Simulation summary

YAP (YAlO3) (+2.4% [100] uniaxial strain, lateral dimensions fixed) was studied in HSE06+BSE, where its refractive index at 589 nm with excitons equals 2.030. Experimentally, unstrained YAlO3 (Pnma) has a refractive index of 1.938 (at 589 nm).